Computed values

At the r2SCAN level, CrCu3 in I4/mmm shows a magnetic moment per atom of 0.00 Bohr magnetons per atom.